Calculated properties

ZrBa₆O₈ [No. 225] | r2SCAN meta-GGA | r2SCAN electronic dielectric constant: 3.68
bixbyite aluminum oxide | r2SCAN meta-GGA | r2SCAN electronic dielectric constant: 3.04; vs measured: Al2O3 (R-3c): electronic permittivity 3.1 (single crystal, 300 K)
Cs3GaO3 [P21/c] | r2SCAN meta-GGA | r2SCAN electronic dielectric constant: 3.25
Hf₃Sr₂O₈ [No. 12] | r2SCAN meta-GGA | r2SCAN electronic dielectric constant: 3.53